Computed values

amorphous mixed oxide of indium, gallium and zinc in the atomic proportions 1:3:2, O atom (neighbours Ga at 1.86 Å (which has 3 O), Ga at 1.88 Å (4 O), Zn at 1.96 Å (4 O); 2.74 Å from the defect) at an O vacancy holding one H (charge 0; as H on metal; the missing O was bonded to 1 Ga and 3 Zn; nearest metals Zn at 1.4 Å, Ga at 1.8 Å, Ga at 3.2 Å, Zn at 3.4 Å and Ga at 3.6 Å)
functional: HSE06 on r2SCAN geometries
remark: a learned potential made the glass; this form is never the stable one in HSE06
s contribution to the local spin moment in the PAW sphere: 0.006 electrons
n_p↑ − n_p↓ within the atomic PAW sphere: 0.049 electrons

a-InGaZnO4, O atom (neighbours Ga at 1.85 Å (which has 4 O), Zn at 1.95 Å (4 O), Zn at 2.09 Å (4 O); H at 1.96 Å; 1.96 Å from the defect) at interstitial H (charge 0; as H on metal; nearest metals Zn at 1.7 Å, Ga at 2.4 Å, In at 2.7 Å, Zn at 2.8 Å and Ga at 2.9 Å)
functional: HSE06 on r2SCAN geometries
remark: a learned potential made the glass; the structure isn't a minimum in HSE06; this form is never the stable one in HSE06
s contribution to the local spin moment in the PAW sphere: 0.008 electrons
n_p↑ − n_p↓ within the atomic PAW sphere: 0.116 electrons

amorphous mixed oxide of indium, gallium and zinc in the atomic proportions 1:2:1, H atom (neighbours In at 1.79 Å (which has 5 O), Ga at 2.02 Å (5 O), Zn at 2.04 Å (4 O); nearest O at 2.37 and 2.41 Å) at an O vacancy holding one H (charge 0; as H on metal; the missing O was bonded to 1 In and 2 Ga; nearest metals In at 1.5 Å, Ga at 1.8 Å, Zn at 2.3 Å, Ga at 2.8 Å and Zn at 3.7 Å)
functional: HSE06 on r2SCAN geometries
remark: a learned potential made the glass; this form is never the stable one in HSE06
s contribution to the local spin moment in the PAW sphere: 0.005 electrons

amorphous ternary oxide containing indium and gallium in a mole ratio of 1 to 5, O atom (neighbours Ga at 1.81 Å (which has 3 O), Ga at 2.07 Å (5 O), In at 2.29 Å (6 O); 2.25 Å from the defect) at an O vacancy (charge +1; the missing O was bonded to 3 Ga; nearest metals Ga at 1.2 Å, Ga at 1.8 Å, Ga at 3.3 Å, Ga at 3.6 Å and Ga at 3.6 Å)
functional: HSE06 on r2SCAN geometries
remark: a learned potential made the glass; this form is never the stable one in HSE06
s contribution to the local spin moment in the PAW sphere: 0.004 electrons
n_p↑ − n_p↓ within the atomic PAW sphere: 0.045 electrons

amorphous In-Ga-Zn oxide (In:Ga:Zn = 4:1:1), In atom (neighbours O at 2.04, 2.06, 2.20, 2.25, 2.43 and 2.45 Å; nearest metal Zn at 2.94 Å; 5.48 Å from the defect) at an O vacancy holding one H (charge 0; as H on metal; the missing O was bonded to 3 In and 1 Ga; nearest metals In at 1.8 Å, In at 1.9 Å, In at 2.5 Å, In at 3.3 Å and In at 3.4 Å)
functional: LAK on r2SCAN geometries
remark: a learned potential made the glass; it may ionize in a larger cell; this form is never the stable one in HSE06
s contribution to the local spin moment in the PAW sphere: 0.002 electrons
n_p↑ − n_p↓ within the atomic PAW sphere: 0.001 electrons
d contribution to the atomic spin moment inside the PAW sphere: 0.001 electrons

amorphous In-Zn oxide (In:Zn = 1:3), In atom (neighbours O at 2.14, 2.17, 2.17, 2.23, 2.30 and 2.35 Å; nearest metal Zn at 3.06 Å; 4.6 Å from the defect) at an O vacancy (charge +1; the missing O was bonded to 1 In and 3 Zn; nearest metals Zn at 1.9 Å, Zn at 1.9 Å, Zn at 2.5 Å, In at 2.6 Å and In at 3.3 Å)
functional: DFT (r2SCAN)
remark: a learned potential made the glass; it may ionize in a larger cell; this form is never the stable one in HSE06
s contribution to the local spin moment in the PAW sphere: 0.003 electrons
n_p↑ − n_p↓ within the atomic PAW sphere: 0.000 electrons
d contribution to the atomic spin moment inside the PAW sphere: 0.000 electrons

amorphous mixed oxide of indium, gallium and zinc in the atomic proportions 2:1:1, In atom (neighbours O at 2.07, 2.09, 2.20, 2.23, 2.26 and 2.30 Å; nearest metal In at 3.17 Å; 2.73 Å from the defect) at interstitial H (charge 0; as H on metal; nearest metals Zn at 1.7 Å, In at 2.5 Å, Ga at 2.6 Å, In at 2.7 Å and In at 2.7 Å)
functional: LAK on r2SCAN geometries
remark: a learned potential made the glass; this form is never the stable one in HSE06
s contribution to the local spin moment in the PAW sphere: -0.002 electrons
n_p↑ − n_p↓ within the atomic PAW sphere: -0.003 electrons
d contribution to the atomic spin moment inside the PAW sphere: -0.001 electrons

amorphous ternary oxide containing indium and zinc in a mole ratio of 2 to 1, In atom (neighbours O at 2.08, 2.09, 2.14, 2.18 and 2.19 Å; nearest metal Zn at 3.07 Å; 4.25 Å from the defect) at interstitial H (charge 0; as H on metal; nearest metals Zn at 1.7 Å, In at 2.3 Å, Zn at 2.4 Å, Zn at 2.6 Å and In at 3.2 Å)
functional: DFT (r2SCAN)
remark: a learned potential made the glass; the structure isn't a minimum in HSE06; this form is never the stable one in HSE06
s contribution to the local spin moment in the PAW sphere: -0.002 electrons
n_p↑ − n_p↓ within the atomic PAW sphere: -0.001 electrons
d contribution to the atomic spin moment inside the PAW sphere: 0.001 electrons

amorphous ternary oxide containing gallium and zinc in a mole ratio of 1 to 1, Ga atom (neighbours O at 1.82, 1.84, 1.84 and 1.95 Å; nearest metal Ga at 2.89 Å; 3.9 Å from the defect) at an O vacancy (charge +1; the missing O was bonded to 2 Ga and 1 Zn; nearest metals Ga at 1.8 Å, Zn at 2.0 Å, Ga at 2.7 Å, Ga at 3.5 Å and Ga at 3.6 Å)
functional: LAK on r2SCAN geometries
remark: a learned potential made the glass; this form is never the stable one in HSE06
s contribution to the local spin moment in the PAW sphere: 0.001 electrons
n_p↑ − n_p↓ within the atomic PAW sphere: -0.001 electrons
d contribution to the atomic spin moment inside the PAW sphere: 0.001 electrons

amorphous In-Ga-Zn oxide (In:Ga:Zn = 4:2:3), O atom (neighbours Zn at 1.99 Å (which has 4 O), Zn at 2.00 Å (4 O), In at 2.10 Å (4 O), In at 2.21 Å (4 O); 2.78 Å from the defect) at an O vacancy (charge +1; the missing O was bonded to 2 In and 1 Zn; nearest metals In at 2.0 Å, Zn at 2.1 Å, In at 2.2 Å, Ga at 3.5 Å and In at 3.5 Å)
functional: HSE06 on r2SCAN geometries
remark: a learned potential made the glass; it may ionize in a larger cell; this form is never the stable one in HSE06
s contribution to the local spin moment in the PAW sphere: 0.018 electrons
n_p↑ − n_p↓ within the atomic PAW sphere: 0.086 electrons

amorphous ternary oxide containing gallium and zinc in a mole ratio of 1 to 2, H atom (neighbours Ga at 1.69 Å (which has 3 O), Zn at 1.75 Å (3 O); nearest O at 2.65 and 2.75 Å) at an O vacancy holding one H (charge 0; as H on metal; the missing O was bonded to 1 Ga and 2 Zn; nearest metals Ga at 1.8 Å, Zn at 1.9 Å, Zn at 2.1 Å, Zn at 3.0 Å and Ga at 3.4 Å)
functional: LAK on r2SCAN geometries
remark: a learned potential made the glass; this form is never the stable one in HSE06
s contribution to the local spin moment in the PAW sphere: 0.000 electrons

a-Ga2O3, O atom (neighbours Ga at 1.83 Å (which has 4 O), Ga at 1.87 Å (4 O), Ga at 2.02 Å (6 O); 2.6 Å from the defect) at interstitial H (charge 0; as unbonded H; nearest metals Ga at 2.6 Å, Ga at 2.9 Å, Ga at 2.9 Å, Ga at 2.9 Å and Ga at 3.0 Å)
functional: HSE06 on r2SCAN geometries
remark: a learned potential made the glass; the structure isn't a minimum in HSE06; this form is never the stable one in HSE06
s contribution to the local spin moment in the PAW sphere: 0.002 electrons
n_p↑ − n_p↓ within the atomic PAW sphere: 0.027 electrons

amorphous mixed oxide of indium, gallium and zinc in the atomic proportions 1:4:1, O atom (neighbours Ga at 1.86 Å (which has 3 O), Ga at 1.90 Å (5 O), Ga at 1.90 Å (4 O); 2.12 Å from the defect) at an O vacancy (charge +1; the missing O was bonded to 3 Ga; nearest metals Ga at 1.6 Å, Ga at 1.8 Å, Ga at 2.4 Å, Ga at 3.6 Å and Ga at 3.7 Å)
functional: DFT (r2SCAN)
remark: a learned potential made the glass; this form is never the stable one in HSE06
s contribution to the local spin moment in the PAW sphere: 0.008 electrons
n_p↑ − n_p↓ within the atomic PAW sphere: 0.055 electrons

amorphous mixed oxide of indium, gallium and zinc in the atomic proportions 3:1:2, In atom (neighbours O at 2.08, 2.09, 2.18, 2.39 and 2.53 Å; nearest metal Zn at 3.24 Å; 1.98 Å from the defect) with the most spin in its sphere at an O vacancy (charge +1; the missing O was bonded to 3 In; nearest metals In at 2.0 Å, In at 2.0 Å, In at 2.2 Å, Ga at 3.5 Å and Zn at 3.7 Å)
functional: HSE06 on r2SCAN geometries
remark: a learned potential made the glass; this form is never the stable one in HSE06
s contribution to the local spin moment in the PAW sphere: 0.069 electrons
n_p↑ − n_p↓ within the atomic PAW sphere: 0.052 electrons
d contribution to the atomic spin moment inside the PAW sphere: 0.006 electrons

amorphous In-Ga-Zn oxide (In:Ga:Zn = 5:1:6), In atom (neighbours O at 2.14, 2.15, 2.16, 2.18, 2.20 and 2.33 Å; nearest metal Zn at 3.13 Å; 5.2 Å from the defect) at an O vacancy (charge +1; the missing O was bonded to 2 In and 2 Zn; nearest metals In at 2.0 Å, Zn at 2.0 Å, In at 2.5 Å, Zn at 2.7 Å and Zn at 3.1 Å)
functional: LAK on r2SCAN geometries
remark: a learned potential made the glass; it may ionize in a larger cell; this form is never the stable one in HSE06
s contribution to the local spin moment in the PAW sphere: 0.009 electrons
n_p↑ − n_p↓ within the atomic PAW sphere: 0.005 electrons
d contribution to the atomic spin moment inside the PAW sphere: 0.001 electrons

amorphous ternary oxide containing gallium and zinc in a mole ratio of 1 to 5, Zn atom (neighbours O at 1.87, 1.95, 1.96 and 2.01 Å; nearest metal Zn at 2.88 Å; 2.41 Å from the defect) at an O vacancy (charge +1; the missing O was bonded to 4 Zn; nearest metals Zn at 1.8 Å, Zn at 1.9 Å, Zn at 2.4 Å, Zn at 3.0 Å and Zn at 3.1 Å)
functional: HSE06 on r2SCAN geometries
remark: a learned potential made the glass; this form is never the stable one in HSE06
s contribution to the local spin moment in the PAW sphere: -0.001 electrons
n_p↑ − n_p↓ within the atomic PAW sphere: -0.001 electrons
d contribution to the atomic spin moment inside the PAW sphere: 0.004 electrons